Computed values

When the gas-phase protolysis Ti(NH2)2F2 + NH3 → Ti(NH2)3F + HF is calculated with ωB97X-D3(BJ), the internuclear separation of the reacting Ti–F bond in the first reactant is 1.77 Å, the Ti–F Mayer bond order in the first reactant (reacting bond) is 0.92, the Hirshfeld charge of Ti in the first reactant is 0.69 e, the second reactant's reacting H–N bond length is 1.01 Å and the BO_Mayer(H–N) of the reacting bond in reactant 2 is 1.00.